1. α-cristobalite SiO$_2$(101) at a hydroxyl coverage of 4.9 nm⁻² (one OH per silanol Si), reaction O-AlMe2* + H2O2 → O-AlMe(OOH)* + CH4 (co-reactant's ligand exchange; following O-H* + AlMe3 → O-AlMe2* + CH4; the grafted Al is bonded to one O and one OH of the surface), simulation box cross-sectional area: 1.63 nm2: rev-vdW-DF2//r2SCAN+rVV10 (remark: not checked against measurements; includes a rearrangement after desorption) gaseous product desorption energy -0.18 eV